Boltzmann equation in the hybrid HSE06 run on rhombohedral strontium cerium oxide (R3c), temperature: 600 finished: average phonon broadening relative to mode frequency at 600 K from the BTE with the HSE06 hybrid functional = 8.12 %
Boltzmann equation in the hybrid HSE06 run on Cr2SiO4 (Fddd), temperature: 600 finished: average phonon broadening relative to mode frequency at 600 K from the BTE with the HSE06 hybrid functional = 3.06 %, off-diagonal share of the lattice thermal conductivity at 600 K in an HSE06 BTE calculation = 10.25 %